Computed values

- CaZrIr2 in P4/mmm, -4.5% biaxial strain in the (001) plane: DFT-LDA (remark: doubtful) near-Fermi-level density of states (DOS, window half-width ≈ 0.2 eV) 0.370 states/eV per atom, mean magnitude of the group velocity on the Fermi surface 7.072 10⁵ m/s
- SeTeTi in No. 156, same cell size and shape as MnSeTe: PBEsol+SOC near-Fermi-level density of states (DOS, window half-width ≈ 0.2 eV) 0.501 states/eV per atom